Computed values

[DFT-r2SCAN] SrCaPd2In4 in Amm2: C44 = 24.1 GPa, C55 = 27.9 GPa, C66 = 51.1 GPa
[DFT-r2SCAN] CaPt2As2 in P4/nmm: L* (CIELAB colour) = 74, CIE 1976 a* coordinate = 5, b* = 9, C*ab = 10